At the DFT (r2SCAN) level, BaCa₂Zn in P4/mmm shows an interband ε2 (3 eV) of 3.6 and an interband ε2 (5 eV) of 2.5.

According to r2SCAN+rVV10, CuTcBr₆ in C2/m has an electron mass (along b) of 2.0 m_e and an electron mass (at 2° from [101]) of 5.0 m_e.

According to DFT (r2SCAN), Ca2ScPt7As3 in I-4m2 has a nearest neighbours (Pt–As) of 2.38 Å, a nearest neighbours (Pt–Pt) of 2.82 Å, a nearest neighbours (Sc–Pt) of 2.82 Å and a nearest neighbours (Ca–Pt) of 3.09 Å.

At the DFT (r2SCAN) level, MgMn₂Pt₃ in P4/mmm shows a states at the Fermi level per eV per atom of its element (Mn 3d) of 0.17 and a states at the Fermi level per eV per atom of its element (Pt 5d) of 0.10.

At the r2SCAN + spin-orbit coupling level, Cs₄Rb₃NaCl₈ in R3̄m shows a r2SCAN gap with the coupling of 5.40 eV.

At the DFT (r2SCAN) level, Y₃Ni₂Pd in P4/mmm shows an elastic constant (C11) of 151 GPa, an elastic constant (C12) of 60.2 GPa, an elastic constant (C13) of 63.0 GPa, an elastic constant (C33) of 152 GPa, an elastic constant (C44) of 32.5 GPa and an elastic constant (C66) of 32.4 GPa.

According to r2SCAN+U, SrFeAlO₄ in I4̄ has an electrons per atom (filled shells, Fe 3d) of 5.7, a band centre from the valence band top (filled shells, Fe 3d) of -4.97 eV, an electrons per atom (filled shells, Al 3p) of 0.7, a band centre from the valence band top (filled shells, Al 3p) of -3.17 eV, an electrons per atom (filled shells, O 2p) of 5.2 and a band centre from the valence band top (filled shells, O 2p) of -2.28 eV.

At the r2SCAN+rVV10 level, MgZnTe2 in Cm shows a mean Bader basin volume (Mg) of 7.4 Å³, a mean Bader basin volume (Zn) of 17.1 Å³ and a mean Bader basin volume (Te) of 49.1 Å³.

At the r2SCAN shifted to the HSE06 gap level, SrPt₂S₄ in P2₁/m shows a calculated onset above band gap of 0.29 eV, an onset of direct absorption at 10 per μm of 2.81 eV, a direct absorption at 589 nm of 0.00 per μm and an efficiency of an ideal solar cell 0.5 μm thick by direct absorption of 13.8 %.

According to DFT (r2SCAN), Y₄AuGaO in Cmcm has a volume of 22.8 Å³ per atom.

At the DFT (r2SCAN) level, ψ-Au₃In₂ shows a volume of 21.2 Å³ per atom.

At the r2SCAN shifted to the HSE06 gap level, lithium calcium borate in Pbca shows a refractive index at 589 nm (along a) of 1.68, a refractive index at 589 nm (along b) of 1.72 and a refractive index at 589 nm (along c) of 1.67.

According to DFT (r2SCAN), HfCr₃Ge₂ in P6₃/mmc has an interband ε2 (3 eV) of 18 and an interband ε2 (5 eV) of 9.4.

According to DFT (r2SCAN), Pd5Pt in Cmmm has a bulk modulus of 196 GPa.

At the r2SCAN+rVV10 level, Ba4CaPo5 in R-3m shows a mean Bader basin volume (Ba) of 30.2 Å³, a mean Bader basin volume (Ca) of 16.4 Å³ and a mean Bader basin volume (Po) of 59.1 Å³.

According to DFT (r2SCAN), TaNbFe in Ima2 has a mean Bader basin volume (Ta) of 17.0 Å³, a mean Bader basin volume (Nb) of 15.8 Å³ and a mean Bader basin volume (Fe) of 14.6 Å³.

At the DFT (r2SCAN) level, Chevrel-phase SnMo₆Se₈ shows a shear modulus of 22.9 GPa, a Young's modulus of 61.3 GPa, a Poisson ratio of 0.34, a density of 6.89 g/cm³, a hydrostatic bulk modulus of 60.9 GPa and a universal anisotropy index of 1.9.

At the r2SCAN+rVV10 level, silicon monotelluride in P3̄m1 shows a mean Bader charge (Si) of 0.42 e and a mean Bader charge (Te) of -0.42 e.

At the r2SCAN+U+rVV10 level, CsTlVCl₆ in C2 shows a hole mass (along a) of 0.58 m_e, a hole mass (along b) of 11 m_e and a hole mass (normal to the ab plane) of 12 m_e.

According to DFT (r2SCAN), HfZnGe in P4/nmm has an absorption of a small sphere in water (400 to 700 nm) of 10 μm²/μm³ and an absorption of a small sphere in water (700 to 1350 nm) of 5.2 μm²/μm³.

According to DFT (r2SCAN), CaNiAuSi₂ in I4̄m2 has a permittivity at 633 nm (ε1) of -1.4 and a permittivity at 633 nm (ε2) of 8.6.

At the DFT (r2SCAN) level, HfRh₆In₅ in Cmmm shows a states at the Fermi level per eV per atom of its element (Hf 5d) of 0.25, a states at the Fermi level per eV per atom of its element (Rh 4d) of 0.34, a states at the Fermi level per eV per atom of its element (In 5s) of 0.025 and a states at the Fermi level per eV per atom of its element (In 5p) of 0.17.

At the DFT (r2SCAN) level, Mg3Ir2CuIn3 in P-62m shows a nearest neighbours (Cu–In) of 2.69 Å, a nearest neighbours (Ir–In) of 2.75 Å and a nearest neighbours (Mg–Ir) of 2.84 Å.

At the r2SCAN+rVV10 level, Ba₆Pt₂NBr₃ in C2/m shows a resistivity times mean free path along worst axis of 96.7 ×10⁻¹⁶ Ω m².